DFT results

With LDA, we obtain for a neutral copper monovacancy (V<sub>Cu</sub>) in a sheet of copper sulfate (cell size N<sub>atoms</sub> = 24) a VBM depth below vacuum of 7.98 eV.
With r2SCAN, we obtain for a chlorine-on-selenium substitution (Cl<sub>Se</sub>) in rhombohedral S<sub>4</sub>Se<sub>3</sub>SiY<sub>8</sub> (R-3m) (site fraction 1/6) a substitutional energy of 1.03 eV.
Calculations on a silver-on-tin substitution (Ag<sub>Sn</sub>) in Ruddlesden-Popper barium orthostannate (I4/mmm) (site fraction 1/5) with r2SCAN yield a unit-cell edge length a of 4.175 angstrom, a c lattice constant of 13.21 angstrom, a mean distance between the dopant and its 6 nearest neighbours of 2.102 angstrom and a relative change in mean atomic volume of 0.055 %.
With MS0, we obtain for the (11-20) surface plane of rhombohedral dizirconium carbide (R-3m) (8.3 Å thick film) a DOS near E<sub>F</sub> (about ±0.2 eV) of 0.769 states/eV per atom.